Simulation summary

formula; symmetry; functional; formation energy from the elements [eV per atom]
hexagonal La5AgSi3; P-62m; r²SCAN; -0.56